DFT results

r2SCAN+D4 run on TaSeS [P3m1] finished: resistivity × electron MFP, worst axis = 78.6 10⁻¹⁶ Ω m², mean in-plane plasma energy ħω_p = 5.35 eV